HSE06 gives a (100)-oriented orthorhombic AgIn2SbTe2 surface in Cmc2_1 (13.7 Å slab) an electron affinity of 3.92 eV. LDA gives a (010)-oriented orthorhombic Cs2AgNbS4 surface in Fddd (7.0 Å slab) an electron affinity of 2.50 eV. rVV10 predicts that a sheet of monoclinic HfSn4S9Se in Cm (layer count 1) has an electron affinity of 5.86 eV. PBEsol predicts that a (100)-oriented orthorhombic MgPb4S4Se surface in Imm2 (4.1 Å slab) has an electron affinity of 3.00 eV. PBEsol gives a (101)-oriented scheelite-type YVO4 surface (9.1 Å slab) an electron affinity of 3.48 eV. r²SCAN+D3(BJ)-ATM predicts that a (11-20)-oriented rhombohedral SrUO4 surface (3.9 Å slab) has an electron affinity of 2.68 eV. r2SCAN gives a (100)-oriented tetragonal K4AgCl5 surface in I4 (14.3 Å slab) an electron affinity of 1.74 eV. r²SCAN+D3(BJ) gives a sheet of GaAlSe3 in C2/m (1 layer) an electron affinity of 4.32 eV. r²SCAN+rVV10 predicts that a sheet of SrThBr6 in Pmma (1 layer) has an electron affinity of 4.08 eV. PBEsol gives a (100)-oriented triclinic BaSiTe3 surface in P-1 (5.6 Å slab) an electron affinity of 3.53 eV. rev-vdW-DF2 gives the (100) surface of ScNbPt2Sn2 in Pmn21 (4.4 Å film) an electron affinity of 4.30 eV. r²SCAN+D3(BJ) predicts that a sheet of rhombohedral CaZnAsCl in R-3m (thickness of 2 layers) has an electron affinity of 3.70 eV. PBEsol predicts that a (001)-oriented tetragonal K2MgH4 surface in I4/mmm (20.1 Å slab) has an electron affinity of 0.69 eV. MS0 predicts that a (110)-oriented orthorhombic LaGaSe2 surface in Pmc2_1 (10.2 Å slab) has an electron affinity of 3.37 eV. PBEsol+D3 predicts that a (010)-oriented monoclinic MgHg2SeTe2 surface in Cm (4.5 Å slab) has an electron affinity of 3.56 eV. r2SCAN predicts that a (110)-oriented tetragonal In2SnS surface in I-42d (4.4 Å slab) has an electron affinity of 3.60 eV. BLYP gives the (110) surface of Na3BrI2 in I4/mmm (6.3 Å film) an electron affinity of 2.07 eV. PBEsol gives a (100)-oriented tetragonal Ag2CdSiS4 surface in I-42m (8.3 Å slab) an electron affinity of 5.38 eV. WC gives a (001)-oriented orthorhombic ordered Cd0.5Hg0.5Te surface in Pnma (18.0 Å slab) an electron affinity of 4.00 eV. HSE06 predicts that a (100)-oriented orthorhombic Cu2GeSSe2 surface in Cmc2_1 (5.8 Å slab) has an electron affinity of 3.98 eV. HSE06+D3 predicts that a sheet of monoclinic SnTeS4 in C2/m (thickness of 2 layers) has an electron affinity of 4.88 eV. PBEsol predicts that the (001) surface of GeSi2 in Pmna (5.5 Å film, hydrogen-capped) has an electron affinity of 3.35 eV. PBEsol+U predicts that the (100) surface of AmOCl in P4/nmm (3.9 Å film) has an electron affinity of 4.10 eV. TASK predicts that a (0001)-oriented rhombohedral Ag2ZrCl6 surface in R-3 (11.7 Å slab) has an electron affinity of 3.92 eV.